Gd3YO6 (R-3), interstitial H; DFT-r2SCAN; ΔM$_{tot}$ of the cell on adding one H atom 1 Bohr magnetons